Simulation summary

orthorhombic ErHfC4 (Pmmm), +0.5% biaxial strain in the (010) plane by PET-OMat-S (machine-learned potential) -> volume per atom 10.4 Å³ per atom